{"compound": "polar Pca2₁ phase of ZrO2 with 12.5 cat.% Lu and 12.5 cat.% Ta", "system": "fully relaxed, one Zr24Lu4Ta4O64 SQS, uniform switching through the tetragonal P4_2/nmc structure", "method": "r2SCAN", "remark": "the same calculation in r2SCAN+rVV10 missed its lab check; real films switch at far lower fields", "intrinsic coercive field from the maximum slope of the switching path, forward [MV/cm]": 9.2, "ideal coercive field from the steepest point of the switching energy profile, backward [MV/cm]": 9.8}
{"compound": "CCHCH2CCCHCHC(a) → CHCHCCCH2CHC(a) + C(a) on the iridium (111) surface", "method": "r²SCAN+rVV10//rev-vdW-DF2", "remark": "the same calculation in rev-vdW-DF2 missed its lab check", "energy barrier for the surface reaction from the adsorbed initial state [eV]": 1.78}
{"compound": "m-phase ZrO2 (P21/c) with a germanium content of 6.25% of all cations", "system": "lattice-matched to the polar phase's (111) plane under -2% biaxial strain, own minimum-energy orientation, cation disorder from a single Zr30Ge2O64 SQS", "method": "r²SCAN+rVV10", "remark": "not checked against measurements; the monoclinic phase is strongly distorted", "average clamped static dielectric constant": 22.3, "static permittivity normal to the film at fixed strain, with its long axis at about 55° to the film's normal, its twofold axis at about 55° to the film's normal and the normal within its acute angle": 20.2, "mean high-frequency relative permittivity": 4.84, "minimum principal static dielectric constant (clamped, constant strain)": 16.3, "median principal value of the static relative permittivity tensor, constant strain": 21.8, "largest eigenvalue of the static dielectric tensor at fixed strain": 28.6}
{"compound": "regular Hf-O bonding site near the all-amorphous interface of HfO2 on InGa3Zn2O8", "system": "3.0 Å into the amorphous HfO2 from interface 1, total charge 0, reaction: Hf-O + H2 → Hf-H + H-O", "method": "r2SCAN", "remark": "one path at one site in one model; not checked against measurements", "ΔE_TS vs. neutral site + H2(g) [eV]": 1.66}
{"compound": "amorphous HfO2 with 6.7 OH per nm²", "system": "reaction O-H* + Ru(EtCp)2 → O-Ru(EtCp)* + EtCpH (Ru(EtCp)2 = bis(ethylcyclopentadienyl)ruthenium) at a full inhibitor layer of butanethiol (bound by BuSH + OH* → C4H9S* + H2O; 3.3 per nm²), 1.19 nm² cell", "method": "optB88-vdW//r²SCAN+rVV10", "remark": "not checked against measurements; one patch of a glass that a learned potential made", "final-state energy with products adsorbed, relative to reactants at infinite separation [eV]": 0.11}
{"compound": "amorphous InGaZnO_x (In/Ga/Zn molar ratio 2/3/1)", "system": "O atom (bonded to 1 In and 2 Ga; 2.64 Å from the defect) at an O vacancy holding one H (charge -1; as H on metal; the missing O was bonded to 2 In and 1 Ga; nearest metals Ga at 1.8 Å, In at 2.2 Å, In at 2.2 Å, Ga at 3.4 Å and In at 3.5 Å)", "method": "r2SCAN", "remark": "not checked against measurements; a learned potential made the glass; it may ionize in a larger cell; metals trap two of the electrons, and in HSE06 such forms are almost never as stable as charge +1; includes a lasting rearrangement of the glass; without the cell's charged background, about 0.2 eV higher per unit of positive charge; with the core hole its sign may differ", "initial-state chemical shift of the O 1s binding energy from its mean in the defect-free film [eV]": 0.43, "initial-state chemical shift of the O 1s XPS binding energy from the same atom's defect-free value [eV]": 0.27}
{"compound": "an intermediate of the gas-phase ligand exchange RhCl(PF3)2 + AlH(CH3)2 → RhH(PF3)2 + Al(CH3)2Cl", "system": "singlet, with both the old and the new bonds", "method": "ωB97X-D3(BJ)", "scissile Rh–Cl bond distance [Å]": 2.39, "Rh-Cl MBO (bond broken on reaction)": 0.52, "scissile Al–H bond distance [Å]": 1.80, "Al-H MBO (bond broken on reaction)": 0.35, "r_Rh–H (bond formed during the reaction) [Å]": 1.68, "Rh-H Mayer bond order (bond formed by the reaction)": 0.52}
{"compound": "α-Al2O3 (0001) (hydroxylated, bridging OH: 15.3 nm⁻²)", "system": "Al atom (bonded to 3 Cl, and to O of the surface) of intact adsorbed AlCl3, surface coverage 0.73 nm⁻²", "method": "HSE06 ΔSCF on r²SCAN+rVV10 geometries", "remark": "its lab check passed, but had no case like this", "Al 2p3/2 CLS relative to the substrate component [eV]": 2.15}
{"compound": "a Zn vacancy with added 2 H near the interface of amorphous Al2O3 on amorphous InGaZn4O7", "system": "2.4 Å into the amorphous InGaZn4O7 from interface 1", "method": "r2SCAN", "remark": "one site in one model; shallow levels aren't counted", "stable charge state across the a-InGaZn4O7 band gap [e]": 0.00}
{"compound": "NH2- and NH-covered beta-phase Si3N4(0001) (6.0 and 6.0 per nm², respectively)", "system": "C atom (in C4H14N3Ti; bonded to 3 H and N; one of 4 alike) of the adsorbed product of the step N-Ti(NMe2)3* + NH3 → N-Ti(NH2)(NMe2)2* + HNMe2 (earlier: Ti(NMe2)4 binds at N-H and loses NMe2 as HNMe2), surface coverage 0.67 nm⁻²", "method": "r²SCAN+rVV10", "remark": "the product may have lower forms", "shortest C–H bond [Å]": 1.09, "longest C–H bond length [Å]": 1.10, "bonded C–N distance [Å]": 1.45, "height above the topmost non-hydrogen atom of the adsorbate-free surface [Å]": 2.4}
{"compound": "P21/c monoclinic phase of HfO2 with Mg dopants at 3.12% of cation sites and charge-neutralizing O vacancies at 1.56% of sites", "system": "lattice-matched to the polar phase's (001) plane under -2% biaxial strain, own minimum-energy orientation, cation disorder from a single Hf31MgO63 SQS", "method": "PBEsol", "remark": "not checked against measurements", "relative energy (polar Pca2_1 film = 0) [meV per formula unit]": -48.0}
{"compound": "bare CoSi2(111), ending in a Si-Co-Si trilayer", "system": "surface Co atom (bonded to 7 Si, and to C of the adsorbate; 0.5 Å below the adsorbate-free surface's top heavy atom) beside reacted hexafluorobutadiene (split into C4F5 (on Co and Si) and F (on Si)), coverage 0.91 per nm²", "method": "r²SCAN ΔSCF on r²SCAN+rVV10 geometries", "remark": "its lab check passed, but had no case like this; its calibration, in a metal, may not carry over; other products may be lower", "Co 2p3/2 binding energy (referenced to the Fermi level, calibrated to one measured line) [eV]": 778.65}